formula & case & theory & remark & result \\
\hline
amorphous In-Ga-Zn oxide (In:Ga:Zn = 2:3:1) & Ga atom (with a share of the trapped electrons; neighbours O at 1.87, 1.87 and 1.88 Å; nearest metal Ga at 2.44 Å; 1.56 Å from the defect) at an O vacancy (charge 0; the missing O was bonded to 2 Ga and 1 Zn; nearest metals Ga at 1.6 Å, Ga at 1.7 Å, Zn at 2.7 Å, Ga at 3.4 Å and Zn at 3.5 Å) & LAK on r²SCAN geometries & such values missed their lab check; a learned potential made the glass & quadrupole coupling C_Q of ⁷¹Ga -19.8 MHz; field-gradient asymmetry η 0.55 \\
amorphous Ga-Zn-O with Ga:Zn = 1:2 & Ga atom (bonded to 4 O; 2.56 Å from the defect) at interstitial H (charge -1; as a hydroxyl; nearest metals Zn at 2.4 Å, Ga at 2.6 Å, Zn at 2.6 Å, Ga at 2.6 Å and Zn at 3.0 Å) & HSE06 on r²SCAN geometries & such values missed their lab check; a learned potential made the glass; metals trap two of the electrons, and in HSE06 such forms are almost never as stable as charge +1 & quadrupole coupling C_Q of ⁷¹Ga 17.9 MHz \\
amorphous In-Ga-O with In:Ga = 1:5 & Ga atom (bonded to 4 O at 1.81 to 1.85 Å), quenched, defect-free, sample ID 8 & r2SCAN & such values missed their lab check; a learned potential made the glass; the sign means little, as η is near 1 & quadrupole coupling C_Q of ⁷¹Ga 6.1 MHz; field-gradient asymmetry η 0.90 \\
amorphous In-Ga-Zn oxide (In:Ga:Zn = 1:3:2) & Ga atom (bonded to 4 O at 1.82 to 1.89 Å) (the lower in coupling of 2 such), defect-free, quenched sample 8 & r2SCAN & such values missed their lab check; a learned potential made the glass; the sign means little, as η is near 1 & quadrupole coupling C_Q of ⁷¹Ga -21.4 MHz; field-gradient asymmetry η 0.96 \\